Computed values

Compound, Symmetry, System, expt., Theory, Remark, Result
HfSn3Ge2Si2O16, No. 1, -, -, GGA-PBEsol, -, density 3.963 g/cm³; mean distance to the nearest neighbour 1.734 Å; lattice constant a 7.395 Å; lattice constant b 7.399 Å; lattice constant c 9.183 Å; mean distance from Sn to its 4 nearest neighbours 1.948 Å
Ru(0001) slab, -, slab thickness = 4.3 Å, "work function = 5.4 eV (hcp, single crystal, (0001) face)", GGA-PBE, -, work function 5.02 eV
WP2, Cmc21, "(010) surface, 5.6 Å film", -, RPBE, doubtful: it includes the strain energy of another functional's geometry, surface energy 1.18 J/m²
Sr4H7F, No. 215, -, -, PET-MAD-S 1.6 (machine-learned potential), -, volume 16.4 Å³ per atom